{"compound": "C", "space_group": "Fd-3m", "system": "aluminum–hydrogen defect pair (Al(C)–H(i)), total magnetization (μB): 1 for q = -1, 0 for q = -2", "method": "HISS", "remark": "the pair isn't bound at some charges", "ΔQ (-1/-2) [amu^½ Å]": 0.55, "max. atomic displacement, -1/-2 [Å]": 0.16}
{"compound": "monoclinic HfO2", "system": "tin–tantalum defect pair (Sn(Hf)–Ta(Hf)), total magnetization (μB): 0 for q = -1, 1 for q = -2, metastable minimum for q = -1", "method": "HISS", "ΔQ (-1/-2) [amu^½ Å]": 1.67, "max. atomic displacement, -1/-2 [Å]": 0.12}
{"compound": "rhombohedral AlLaO3", "space_group": "R-3c", "system": "tin incorporated on the aluminum sublattice (Sn(Al)), total magnetization (μB): 1 for q = 0, 0 for q = -1", "method": "HISS", "remark": "one charge is never the lowest (negative U)", "ΔQ (0/-1) [amu^½ Å]": 3.13, "max. atomic displacement, 0/-1 [Å]": 0.30}
{"compound": "Ge-I", "system": "gallium–gallium defect pair (Ga(Ge)–Ga(Ge)), total magnetization (μB): 1 for q = -1, 0 for q = -2", "method": "hybrid DFT (HSE06)", "remark": "the pair isn't bound at some charges", "ΔQ (-1/-2) [amu^½ Å]": 1.86, "max. atomic displacement, -1/-2 [Å]": 0.08}
{"compound": "2H-AlN", "system": "lithium incorporated on the aluminum sublattice (Li(Al)), total magnetization (μB): 1 for q = -1, 0 for q = -2", "method": "HISS", "ΔQ (-1/-2) [amu^½ Å]": 1.24, "max. atomic displacement, -1/-2 [Å]": 0.27}
{"compound": "zinc-blende CdTe", "space_group": "F-43m", "system": "ruthenium incorporated on the cadmium sublattice (Ru(Cd)), total magnetization (μB): 3 for q = +1, 4 for q = 0, metastable minimum for q = +1", "method": "hybrid DFT (HSE06)", "remark": "a lower electronic state was found", "ΔQ (+1/0) [amu^½ Å]": 5.90, "max. atomic displacement, +1/0 [Å]": 0.16}
{"compound": "BN (boron nitride)", "space_group": "F-43m", "system": "Cu replacing B, M_tot = 1 μ_B at q = -1, M_tot = 0 μ_B at q = -2", "method": "hybrid DFT (HSE06)", "ΔQ (-1/-2) [amu^½ Å]": 0.47, "max. atomic displacement, -1/-2 [Å]": 0.05}
{"compound": "bixbyite In2O3", "system": "iridium incorporated on the indium sublattice (Ir(In)), 6-fold O-coordinated In site, mean distance 2.18 Å, total magnetic moment 2 μB for q = +2 and 1 μB for q = +1", "method": "HISS", "ΔQ (+2/+1) [amu^½ Å]": 1.78, "max. atomic displacement, +2/+1 [Å]": 0.14}